| crystal | space group | case | functional | remark | harmonic average of the effective mass of holes over crystal directions [m₀] |
|---|---|---|---|---|---|
| K<sub>4</sub>Na<sub>4</sub>SiGe<sub>3</sub>As<sub>8</sub> | C2 | under biaxial strain of -2.4% in the (001) plane | PBEsol+D3 | doubtful | 1.211 |